First-principles data

At the r2SCAN level, Mg3Te2Se (Immm) (remark: doubtful) shows a mean electronic relative permittivity of 6.958 and a long-wavelength refractive index (mean over directions) of 2.638.

At the PBEsol level, the zirconium rhodium silicide Zr2Rh3Si (R-3m) shows a density of states within about 0.2 eV of the Fermi level of 0.648 states/eV per atom, a shear modulus (Hill average) of 89.46 GPa, a Young's modulus (Hill average) of 235.1 GPa, an elastic constant C11 of 373.6 GPa, an elastic constant C12 of 121.3 GPa and an elastic constant C13 of 136.8 GPa.

At the r2SCAN level, CuZnHgBS4 (I-4) shows a hole mass (harmonic mean over directions) of 0.741 m_e and a highest zone-centre vibration of the computed cell of 627.2 cm⁻¹.

At the rVV10 level, Ge2O3 (R-3) shows an energy of formation of -1.55 eV/atom.

At the r2SCAN level, MgHg3S2Te2 (R3m) (under biaxial strain of +2% in the (0001) plane) shows an energy relative to the unstrained cell of 5.675 meV/atom and a mean in-plane stress, positive in tension of 1.479 GPa.

At the r2SCAN level, D022 NbGa3 (-0.8% uniaxial deformation along [001]) shows a mean transverse strain of 0.125 %.

At the HISS level, CaAuAl (P-62m) shows a calculated band gap of 0.00 eV.

According to rev-vdW-DF2, AsSCl (P63mc) has a bulk modulus of 29 GPa.

At the vdW-DF-C09 level, the Co-Ag compound CoAg5 (P4/mmm) shows a density of states within about 0.2 eV of the Fermi level of 0.768 states/eV per atom, a spin polarisation near the Fermi level of -61.92 % and a largest spin moment on one atom of 1.747 μB.

According to WC, Bi2S2Se (Immm) has a calculated band gap of 0.78 eV.

According to HSE06, hcp Cd (P63/mmc) (at 1.5 GPa) has a lowest optical phonon at the zone centre (negative if imaginary) of 40.52 cm⁻¹.

At the SevenNet-l3i5 (machine-learned potential) level, the potassium titanium tantalum oxide K2TiTaO6 (Fm-3m) shows a longitudinal speed of sound in a polycrystal of 7.172 km/s, a transverse speed of sound in a polycrystal of 3.948 km/s and an elastic Debye temperature of 559.8 K.

According to WC, dicesium oxide (Cs2O) (Fm-3m) has a calculated band gap of 1.73 eV. As measured, Cs2O (R-3m) has a band gap of 2.0 eV (n-type).

According to PBEsol, the Ta-Ru-Fe-Zn compound TaRuFeZn (F-43m) has a bulk modulus of 234 GPa.

According to r2SCAN+SOC, Cu2ZnSnSeTe3 (Cm) (remark: doubtful: it includes the strain energy of another functional's geometry) has an energy of formation of -0.31 eV/atom.

According to r2SCAN, the tantalum cobalt silicide Ta8CoSi3 (P422) has a density of states within about 0.4 eV of the Fermi level of 0.612 states/eV per atom.

According to HSE06+D3(BJ), Au2BrI (P42cm) (remark: doubtful: it relaxed to a cell whose proportions differ from the given one's by over 8%) has a lowest optical phonon at the zone centre (negative if imaginary) of 23.62 cm⁻¹.

According to PBEsol, HfZr2GeO8 (I-42m) has a volume of 10.8 Å³/atom.

At the PET-MAD-S 1.6 (machine-learned potential) level, the Ti-W-Zn compound Ti3WZn2 (P4/mmm) shows a volume of 15.6 Å³/atom.

According to r2SCAN, K2MgH3F (Immm) (under biaxial strain of +2% in the (001) plane) has a calculated band gap of 4.09 eV.

At the MS1 level, the W-Ru-Al compound WRu4Al3 (Pmmm) shows a volume of 13.7 Å³/atom.

According to PBEsol, the lithium silver bismuth bromide Li2AgBiBr6 (R3) (under biaxial strain of +2% in the (0001) plane) has an energy relative to the unstrained cell of 2.512 meV/atom and a mean in-plane stress, positive in tension of 0.741 GPa.

According to SevenNet-0 (machine-learned potential), VPt2Ni2 (C2/m) (remark: doubtful: it relaxed to a cell whose proportions differ from the given one's by over 8%) has an energy of formation of -0.37 eV/atom.

According to HSE06, the Ir-Cu-Zn compound IrCuZn4 (P4/mmm) has an energy of formation of 0.05 eV/atom.